Crystal, Space group, Case, Functional, Result
NiYS3, Pnma, -, PBEsol, calculated bandgap energy 0.00 eV
ScNiGa, P-62m, -, PET-OMat-S (machine-learned potential), mean atomic volume 15.6 Å³ per atom
ZrNb2Ba3O9, P-3m1, -, PBEsol, E_form -3.14 eV per atom
Fe2NpSi2, I4/mmm, "(001) biaxial strain, ε∥ = +4.5%, ε⊥ = 0", PBEsol, mean distance to the closest neighbouring atom 2.464 Å; min. Si–1NN distance 2.308 Å; maximum first-shell bond length around silicon 2.488 Å